DFT results

(001)-oriented polar orthorhombic Hf0.5Zr0.5O2 (space group Pca2_1) between short-circuited (110)-oriented tungsten electrodes, 8 cation planes thick, ordered alloy, bcc W strained to fit the film, abrupt single-domain model, polarization counted from cubic fluorite, with Pt in place of the metal of the electrode's first plane at its top interface, polarized away from the top interface by RPBE on r2SCAN+rVV10 geometries (remark: not checked against measurements; an electrode reconstructed) -> shift of the top interface's electron barrier from the unmodified interface's 0.65 eV